Compound  Symmetry  System  Functional  Remark  Result
NbCoSi  P4/nmm, tetragonal  Ga$_\text{Si}$ center, 1 in 8  HSE06  doubtful: it includes the strain energy of another functional's geometry  substitution energy E$_{sub}$ 1.44 eV
Ag$_4$Al$_5$  P$\bar{1}$, triclinic  (001) facet, 13.5 Å film  HSEsol  doubtful: it includes the strain energy of another functional's geometry  specific surface energy 0.86 J m⁻²
Mg$_3$Zn$_2$CdS$_3$Se$_3$  Cm, monoclinic  -  HSE06  -  theoretical electronic band gap 2.81 eV
A15 Nb$_3$Sn  -  Cr$_\text{Nb}$ center, 1 in 24  SevenNet-0 (machine-learned potential)  -  substitution energy E$_{sub}$ 0.56 eV
Co$_2$AlGe  P4/mmm, tetragonal  -  HSE06  -  density of states within about 0.4 eV of the Fermi energy 0.237 states/eV per atom
Al6Ge5  R-3c  Bi replacing Al, substitution level 1/24  r²SCAN+rVV10  -  substitution energy E$_{sub}$ 1.69 eV
NbS$_2$Br$_2$  C2/m, monoclinic  -  HSE06+D3  -  average layer-to-layer distance 6.652 Å
Sr$_3$ScIn$_{12}$  P4/mmm, tetragonal  Sc$_\text{Sr}^{0}$ center (site 2 of 2), 32-atom cell, from the pure elements  r²SCAN+SOC  doubtful: it includes the strain energy of another functional's geometry  formation energy 0.19 eV
MgZn$_3$SeTe$_3$  Cm, monoclinic  (010) facet, 4.3 Å film  LDA  -  ionization energy 5.98 eV
Mg$_2$SiO$_4$  Cmc2$_1$, orthorhombic  Ru$_\text{Mg}$ center (4-fold site), 1 in 12  HSE06  -  cell length a 2.767 Å; length of lattice vector b 9.427 Å; cell length c 9.430 Å; average of the 4 shortest interatomic distances from the doping site 2.052 Å; ΔV/V (per-atom volumes) 1.651 %
SnGe$_2$Te$_6$  C2/c, monoclinic  -  GGA-PBEsol  -  mean atomic volume 30.8 Å^3/atom
MnFe$_2$Al$_3$  P4/mmm, tetragonal  (101) facet, 5.4 Å film  GGA-PBEsol  -  ⟨d$_{NN}$⟩ 2.425 Å; film thickness measured between the outermost atomic centers 4.504 Å; shortest interatomic contact 2.406 Å
ordered Zr$_{0.5}$Ti$_{1.5}$Ge  Fmm2, orthorhombic  -  MACE-MPA-0 (machine-learned potential)  -  formation energy per atom -0.56 eV/atom
Ti6Sn2O  Fm-3m  -  GGA-PBEsol  -  frequency of the lowest Γ-point optical mode (negative values denote imaginary frequencies) 94.71 cm⁻¹
CaAl$_2$S$_2$Se$_2$  Cccm, orthorhombic  V$_\text{S}^{0}$ center, 56-atom cell  GGA-PBEsol  -  theoretical widest band gap in the vicinity of the Fermi level 2.218 eV; theoretical E$_{LUMO}$ − E$_{HOMO}$ 2.218 eV
Ti$_2$WMoC$_4$  R3m, rhombohedral  (11$\bar{2}$0) facet, 4.6 Å film  r²SCAN  -  specific surface energy 3.20 J m⁻²
Ga8As7Sb  P3m1  Al substituting for Ga (site 8 of 8), 12.5% Al  r²SCAN  -  cell length a 4.037 Å; cell length c 26.65 Å; average of the 4 shortest interatomic distances from the doping site 2.515 Å; ΔV/V (per-atom volumes) 0.104 %
HgZn3STe3  Amm2  neutral Zn-on-Hg antisite, 32-atom cell, from the pure elements  r²SCAN  -  formation energy -0.89 eV
orthorhombic BiFeO$_3$  -  (100) facet, 8.3 Å film  GGA-PBEsol  not the ground state; doubtful  specific surface energy 0.63 J m⁻²
Ge$_5$Si$_2$C  Cmm2, orthorhombic  -  r²SCAN  doubtful  density of states within about 0.4 eV of the Fermi energy 0.064 states/eV per atom
Rh3Ni  Fmmm  -  r²SCAN+rVV10  -  density of states within about 0.4 eV of the Fermi energy 1.201 states/eV per atom; degree of spin polarisation around E$_F$ -15.61 %; largest local spin magnetic moment μ$_{spin}$ 0.918 Bohr magnetons
Ba$_2$SrIn$_2$As$_4$  P$\bar{1}$, triclinic  V$_\text{Ba}^{0}$ center, 36-atom cell, from the pure elements  GGA-PBEsol  -  formation energy 3.65 eV
Pb$_4$CdSTe$_4$  R$\bar{3}$m, rhombohedral  -  HSE06  -  formation energy per atom -0.46 eV/atom
Sc2BiSe  R-3m  (10-10) surface, 4.6 Å film  r²SCAN+D3(BJ)  -  density of states within about 0.2 eV of the Fermi energy 0.486 states/eV per atom
HgSnS  P-1  neutral Hg-on-Sn antisite, 36-atom cell, from the pure elements  MS0  doubtful: it includes the strain energy of another functional's geometry  formation energy 0.57 eV
NbV2Ga2  C2/m  neutral Nb vacancy, 30-atom cell  r²SCAN+D3(BJ)  -  density of states within about 0.4 eV of the Fermi energy 0.674 states/eV per atom
ordered TlBr$_{0.6}$I$_{0.4}$  C2/m, monoclinic  V$_\text{Br}^{0}$ center (6-fold site), 30-atom cell, from the pure elements  HSE06  doubtful: it includes the strain energy of another functional's geometry  formation energy 3.01 eV
Sr$_2$AgGeSi$_2$  Fmmm, orthorhombic  -  r²SCAN  -  cell length a 8.538 Å; length of lattice vector b 9.283 Å; cell length c 14.74 Å
ordered Hf$_2$Sn$_{0.5}$Ge$_{0.5}$  P4/mcc, tetragonal  V$_\text{Hf}^{0}$ center, 24-atom cell  r²SCAN  -  average outward displacement of the defect's nearest neighbors -0.171 Å; largest displacement of a host atom 0.278 Å
Rb$_3$OI  P6$_3$/mmc, hexagonal  V$_\text{O}^{0}$ center, 30-atom cell, from the pure elements  LDA  doubtful: it includes the strain energy of another functional's geometry  formation energy 3.93 eV
Sr$_2$Pd$_2$Ga  Fdd2, orthorhombic  -  PET-OMAD-S (machine-learned potential)  -  mean atomic volume 23.4 Å^3/atom
CuP$_4$  P2$_1$/c, monoclinic  (010) facet, 9.7 Å film  v2-sregTM  doubtful  density of states within about 0.2 eV of the Fermi energy 0.341 states/eV per atom